Calculated properties

r²SCAN + Boltzmann transport with electron-phonon scattering run on δ-Al3Pd2 (remark: this method missed its lab check) finished: ρ_a(295 K), phonon-limited = 5.57 uOhm cm, electrical resistivity due to phonon scattering at 295 K, current along c = 7.71 uOhm cm, phonon-limited electrical resistivity at 295 K from the direction-averaged conductivity = 6.14 uOhm cm, electron mean free path at 295 K, ρλ/ρ_ph = 24.0 nm
PBEsol + Boltzmann transport run on fluorite-type PtAl2 in Fm-3m (remark: the same calculation in r2SCAN missed its lab check) finished: resistivity due to electron-phonon scattering at 295 K = 6.58 uOhm cm, resistivity due to electron-phonon scattering at 373 K = 8.55 uOhm cm, resistivity due to electron-phonon scattering at 673 K = 15.9 uOhm cm
PBEsol + Boltzmann transport run on L1₁-ordered CuPt (remark: the same calculation in r2SCAN missed its lab check) finished: ρ_a(295 K), phonon-limited = 2.76 uOhm cm, electrical resistivity due to phonon scattering at 295 K, current along c = 4.45 uOhm cm, direction-averaged phonon-limited resistivity at 295 K = 3.16 uOhm cm
r²SCAN + Boltzmann transport run on fluorite-type Ga2Pt (remark: this method missed its lab check) finished: resistivity due to electron-phonon scattering at 295 K = 10.7 uOhm cm, resistivity due to electron-phonon scattering at 373 K = 13.7 uOhm cm, resistivity due to electron-phonon scattering at 673 K = 24.8 uOhm cm
r²SCAN + Boltzmann transport with electron-phonon scattering run on L21 SnNi2Mg (remark: this method missed its lab check) finished: resistivity due to electron-phonon scattering at 295 K = 8.48 uOhm cm, electron mean free path at 295 K, ρλ/ρ_ph = 9.68 nm
RPBE + Boltzmann transport with electron-phonon scattering run on hexagonal WC in P-6m2 (remark: the same calculation in r2SCAN missed its lab check) finished: ρ_a(295 K), phonon-limited = 13.2 uOhm cm, electrical resistivity due to phonon scattering at 295 K, current along c = 12.9 uOhm cm, phonon-limited electrical resistivity at 295 K from the direction-averaged conductivity = 13.1 uOhm cm, electron mean free path at 295 K, ρλ/ρ_ph = 20.9 nm
PBEsol + Boltzmann transport run on Ni3Mg2P in R-3m (remark: the same calculation in r2SCAN missed its lab check) finished: ρ_a(295 K), phonon-limited = 24.7 uOhm cm, electrical resistivity due to phonon scattering at 295 K, current along c = 8.80 uOhm cm, direction-averaged phonon-limited resistivity at 295 K = 15.4 uOhm cm
r²SCAN + Boltzmann transport run on Be2Ta3 in P4/mbm (remark: this method missed its lab check; the phonons aren't converged; the mean free path is too short for Boltzmann transport to be reliable) finished: ρ_a(295 K), phonon-limited = 38.0 uOhm cm, electrical resistivity due to phonon scattering at 295 K, current along c = 21.6 uOhm cm, direction-averaged phonon-limited resistivity at 295 K = 30.3 uOhm cm
PBEsol + Boltzmann transport run on CrB-type yttrium monosilicide (remark: the same calculation in r2SCAN missed its lab check) finished: ρ_a(295 K), phonon-limited = 65.8 uOhm cm, ρ_ph along the b axis at 295 K = 34.9 uOhm cm, electrical resistivity due to phonon scattering at 295 K, current along c = 11.2 uOhm cm, direction-averaged phonon-limited resistivity at 295 K = 22.6 uOhm cm
RPBE + Boltzmann transport with electron-phonon scattering run on fluorite-type In2Au (remark: the same calculation in r2SCAN missed its lab check) finished: resistivity due to electron-phonon scattering at 295 K = 9.77 uOhm cm, electron mean free path at 295 K, ρλ/ρ_ph = 12.4 nm
r²SCAN + Boltzmann transport run on AlTa3C2 MAX phase (remark: this method missed its lab check) finished: ρ_a(295 K), phonon-limited = 23.9 uOhm cm, electrical resistivity due to phonon scattering at 295 K, current along c = 34.6 uOhm cm, direction-averaged phonon-limited resistivity at 295 K = 26.7 uOhm cm
r²SCAN + Boltzmann transport with electron-phonon scattering run on InTi2C in P63/mmc (remark: this method missed its lab check) finished: ρ_a(295 K), phonon-limited = 8.54 uOhm cm, electrical resistivity due to phonon scattering at 295 K, current along c = 41.9 uOhm cm, phonon-limited electrical resistivity at 295 K from the direction-averaged conductivity = 11.6 uOhm cm, electron mean free path at 295 K, ρλ/ρ_ph = 17.4 nm
RPBE + Boltzmann transport with electron-phonon scattering run on Ti2Cd in I4/mmm (remark: the same calculation in r2SCAN missed its lab check) finished: ρ_a(295 K), phonon-limited = 39.9 uOhm cm, electrical resistivity due to phonon scattering at 295 K, current along c = 45.1 uOhm cm, phonon-limited electrical resistivity at 295 K from the direction-averaged conductivity = 41.5 uOhm cm, electron mean free path at 295 K, ρλ/ρ_ph = 5.35 nm
PBEsol + Boltzmann transport run on Li2PdIn in F-43m (remark: the same calculation in r2SCAN missed its lab check) finished: resistivity due to electron-phonon scattering at 295 K = 8.05 uOhm cm, resistivity due to electron-phonon scattering at 373 K = 10.4 uOhm cm, resistivity due to electron-phonon scattering at 673 K = 19.2 uOhm cm
RPBE + Boltzmann transport with electron-phonon scattering run on Ag2Ba in P6/mmm (remark: the same calculation in r2SCAN missed its lab check) finished: ρ_a(295 K), phonon-limited = 12.7 uOhm cm, electrical resistivity due to phonon scattering at 295 K, current along c = 23.0 uOhm cm, phonon-limited electrical resistivity at 295 K from the direction-averaged conductivity = 15.0 uOhm cm, electron mean free path at 295 K, ρλ/ρ_ph = 15.5 nm
r²SCAN + Boltzmann transport with electron-phonon scattering run on L21 GaHfNi2 (remark: this method missed its lab check) finished: resistivity due to electron-phonon scattering at 295 K = 68.1 uOhm cm, electron mean free path at 295 K, ρλ/ρ_ph = 1.50 nm
RPBE + Boltzmann transport with electron-phonon scattering run on L12 NbZn3 in Pm-3m (remark: the same calculation in r2SCAN missed its lab check) finished: resistivity due to electron-phonon scattering at 295 K = 12.4 uOhm cm, electron mean free path at 295 K, ρλ/ρ_ph = 12.4 nm
r²SCAN + spin-orbit coupling + Boltzmann transport run on MgAg2Cd in Fm-3m (remark: the same calculation in r2SCAN missed its lab check) finished: resistivity due to electron-phonon scattering at 295 K = 4.49 uOhm cm, resistivity due to electron-phonon scattering at 373 K = 5.72 uOhm cm, resistivity due to electron-phonon scattering at 673 K = 10.4 uOhm cm
PBEsol + Boltzmann transport run on hexagonal SnNi3 (remark: the same calculation in r2SCAN missed its lab check) finished: ρ_a(295 K), phonon-limited = 16.0 uOhm cm, electrical resistivity due to phonon scattering at 295 K, current along c = 6.35 uOhm cm, direction-averaged phonon-limited resistivity at 295 K = 10.6 uOhm cm
r²SCAN + Boltzmann transport with electron-phonon scattering run on PbBa in Cmcm, cell edges c, a, b in order of increasing length (remark: this method missed its lab check) finished: ρ_a(295 K), phonon-limited = 43.9 uOhm cm, ρ_ph along the b axis at 295 K = 199 uOhm cm, electrical resistivity due to phonon scattering at 295 K, current along c = 30.0 uOhm cm, phonon-limited electrical resistivity at 295 K from the direction-averaged conductivity = 49.1 uOhm cm, electron mean free path at 295 K, ρλ/ρ_ph = 11.4 nm
r²SCAN + spin-orbit coupling + Boltzmann transport run on cubic zirconium trialuminide (remark: the same calculation in r2SCAN missed its lab check) finished: resistivity due to electron-phonon scattering at 295 K = 9.87 uOhm cm, resistivity due to electron-phonon scattering at 373 K = 13.0 uOhm cm, resistivity due to electron-phonon scattering at 673 K = 24.7 uOhm cm
r²SCAN + Boltzmann transport with electron-phonon scattering run on Ga4Ti2Zr in I4/mmm (remark: this method missed its lab check) finished: ρ_a(295 K), phonon-limited = 49.4 uOhm cm, electrical resistivity due to phonon scattering at 295 K, current along c = 22.2 uOhm cm, phonon-limited electrical resistivity at 295 K from the direction-averaged conductivity = 35.0 uOhm cm, electron mean free path at 295 K, ρλ/ρ_ph = 3.79 nm
PBEsol + Boltzmann transport with electron-phonon scattering run on LiPtGa2 in Fm-3m (remark: the same calculation in r2SCAN missed its lab check) finished: resistivity due to electron-phonon scattering at 295 K = 9.70 uOhm cm, electron mean free path at 295 K, ρλ/ρ_ph = 11.4 nm
r²SCAN + spin-orbit coupling + Boltzmann transport run on CuPt7 in Fm-3m (remark: the same calculation in r2SCAN missed its lab check) finished: resistivity due to electron-phonon scattering at 295 K = 13.4 uOhm cm, resistivity due to electron-phonon scattering at 373 K = 17.1 uOhm cm, resistivity due to electron-phonon scattering at 673 K = 29.7 uOhm cm